According to PBE, Ge1 Pd1 Ti1 in P-62m, hexagonal (remark: doubtful) has a density of states within about 0.2 eV of the Fermi level of 0.499 states/eV per atom. At the PBEsol level, Ge2 Sb1 V1 (11-20) in R3m, rhombohedral (5.5-Å-thick slab) shows a density of states within about 0.2 eV of the Fermi level of 0.522 states/eV per atom. At the PBEsol level, Ti2 Zr1 (11-20) in P-6m2, hexagonal (7.0-Å-thick slab) shows a density of states within about 0.2 eV of the Fermi level of 1.859 states/eV per atom. At the r2SCAN level, B2 LaZn shows a density of states within about 0.2 eV of the Fermi level of 1.012 states/eV per atom and a mean Fermi velocity of 4.069 10⁵ m/s. At the optB86b-vdW level, the (110) surface of B2 RhAl in Pm-3m (8.5 Å film) shows a density of states within about 0.2 eV of the Fermi level of 0.423 states/eV per atom. At the r2SCAN+SOC level, full-Heusler TiRu<sub>2</sub>Al (110) (12.8-Å-thick slab) shows a density of states within about 0.2 eV of the Fermi level of 0.668 states/eV per atom. According to PBEsol, the (010) surface of Zr2Ti2NbN5 in Immm (6.6 Å film) has a density of states within about 0.2 eV of the Fermi level of 0.370 states/eV per atom. According to PBE, a (10-10)-oriented film of dititanium oxide (Ti<sub>2</sub>O) (t ≈ 10 Å, outermost Ti atoms replaced with Ge) has a density of states within about 0.2 eV of the Fermi level of 0.518 states/eV per atom. According to WC, Pt1 Si2 Ti1 (010) in Pmn2<sub>1</sub>, orthorhombic (11.2-Å-thick slab) has a density of states within about 0.2 eV of the Fermi level of 0.755 states/eV per atom. At the PBEsol level, Al2 Cu1 Mn1 (110) in P4/mmm, tetragonal (4.0-Å-thick slab) shows a density of states within about 0.2 eV of the Fermi level of 0.598 states/eV per atom, a spin polarisation near the Fermi level of -22.73 % and a largest spin moment on one atom of 2.965 μB. At the PBEsol level, Ag1 Ti3 (0001) in P6<sub>3</sub>/mmc, hexagonal (7.2-Å-thick slab) shows a density of states within about 0.2 eV of the Fermi level of 1.851 states/eV per atom. At the r2SCAN level, Ge1 Ni1 Pt1 (100) in Pmmn, orthorhombic (5.6-Å-thick slab) shows a density of states within about 0.2 eV of the Fermi level of 0.556 states/eV per atom.